DFT results

α-cristobalite SiO2(101) with 4.9 F per nm², etch step (*O)2SiF2 + F(g) → (*O)SiF3 + *O• (F• breaking the Si-O back bond, from the Si side; once the site has reacted with 1 HF), 1.63 nm² cell; RPBE//r²SCAN+rVV10 (remark: not checked against measurements; a structure isn't fully relaxed); adsorption energy before reaction (negative if bound): -0.21 eV